Calculated properties

Compound	System	Theory	Remark	Result
amorphous Ga2O3	O atom (bonded to 3 Ga at 1.83 to 1.99 Å) (the 3rd highest in coupling of 3 such), defect-free, quenched sample 2	r²SCAN	such values missed their lab check; a learned potential made the glass	¹⁷O quadrupolar coupling constant C_Q -4.64 MHz; electric-field-gradient (EFG) asymmetry η 0.77
amorphous In-Zn-O with In:Zn = 5:1	In atom (bonded to 6 O; 3.26 Å from the defect) at interstitial H (charge -1; as H on metal; nearest metals In at 2.0 Å, In at 2.0 Å, In at 2.7 Å, In at 3.1 Å and In at 3.2 Å)	LAK on r2SCAN geometries	such values missed their lab check, which had only other elements; a learned potential made the glass; usually not the lowest form at this charge; includes a lasting rearrangement of the glass	¹¹⁵In NMR quadrupolar coupling parameter C_Q -175 MHz
amorphous InGaZnO_x (In/Ga/Zn molar ratio 1/1/4)	O atom (bonded to 1 Ga and 2 Zn; to 1 Ga and 3 Zn without the defect; 3.29 Å from the defect) at interstitial H (charge -1; as H on metal; nearest metals In at 1.8 Å, Ga at 2.4 Å, Zn at 2.6 Å, Zn at 2.7 Å and Ga at 3.3 Å)	HSE06 on r2SCAN geometries	such values missed their lab check; a learned potential made the glass; usually not the lowest form at this charge	¹⁷O quadrupolar coupling constant C_Q 2.97 MHz
amorphous Ga-Zn-O with Ga:Zn = 2:1	Ga atom (neighbours O at 1.82, 1.86 and 1.86 Å; H at 1.68 Å; nearest metal Zn at 2.91 Å; 1.68 Å from the defect) at an O vacancy holding one H (charge -1; as H on metal; the missing O was bonded to 3 Ga; nearest metals Ga at 1.9 Å, Ga at 1.9 Å, Ga at 2.3 Å, Zn at 3.2 Å and Ga at 3.3 Å)	r2SCAN ΔSCF	not checked against measurements; a learned potential made the glass; metals trap two of the electrons, and in HSE06 such forms are almost never as stable as charge +1; without the cell's charged background, about 0.2 eV higher per unit of positive charge	Ga 2p chemical shift in binding energy, referenced to the average of all Ga sites in the defect-free film -0.14 eV
Mo on S's site beside a vacancy of S in the same plane in free-standing monolayer 2H-MoS2	-	rev-vdW-DF2	not checked against measurements	pair binding energy (neutral pair from neutral constituents, energy cost of separating the pair) 0.61 eV
regular Si–O bond near the a-SiO2/a-InGaZnO4 interface (model 2)	2.1 Å into the amorphous SiO2 from interface 1, total charge 0, reaction: Si-O + HF → Si-F + H-O	r2SCAN+rVV10	one path at one site in one model; may include a change elsewhere in the stack; not checked against measurements	Ea,fwd 1.95 eV; reverse barrier 0.79 eV; ΔE = E_final − E_initial 1.16 eV
bare α-Al2O3(0001)	Cl atom (bonded to Hf) of intact adsorbed HfCl4, coverage 0.73 per nm²	r2SCAN ΔSCF on r2SCAN+rVV10 geometries	not checked against measurements; at best metastable, as a reacted form is lower	Cl 2p3/2 core-level shift (CLS) from the line of Cl bound to Hf in gas-phase HfCl4 -2.81 eV; Cl 2p3/2 CLS in the initial-state approximation, relative to Cl bonded to Hf in isolated HfCl4 molecules -1.74 eV; final-state term of ΔBE(Cl 2p3/2) vs. gas-phase HfCl4 (reference Cl bonded to Hf) -1.07 eV
monoclinic (P21/c) HfO2 with Y on 6.25% and Si on 3.12% of cation sites and compensating vacancies on 1.56% of O sites	cell and ions relaxed to zero stress, single Hf29Y2SiO63 SQS cell	GGA-PBEsol	not checked against measurements	energy relative to the polar o-phase (Pca2_1) -47.5 meV per formula unit